First-principles data

The reaction triazole* → triazole at a full inhibitor layer of 1,2,4-triazole (bound by triazole + OH* → C2H2N3* + H2O; 2.7 per nm²) on amorphous Al₂O₃ with 7.2×10¹⁴ OH/cm² (1.11 nm² surface unit cell) was studied in transition-state theory on ωB97M-V//r²SCAN+rVV10 (remark: r2SCAN+rVV10 missed its lab check on layers' densities and losses; one patch of a glass that a learned potential made; the saddle may be that of another motion; the slab has a lower form), where its log10 of net reaction events per site per second at 150 °C, disregarding competing reactions equals -3.2, its log10 of net reaction events per site per second at 250 °C, disregarding competing reactions equals 0.9, its log10 of net reaction events per site per second at 350 °C, disregarding competing reactions equals 3.6 and its log10 of net reaction events per site per second at 450 °C, disregarding competing reactions equals 5.6.